## β-PbO2 (P42/mnm), Pt substituting for Pb, 1 in 8
r2SCAN+rVV10 results
ΔE_sub: 1.31 eV

## PtCu3 (Pm-3m), Nb substituting for Pt, 1 in 8
HSE06 results
ΔE_sub: 2.04 eV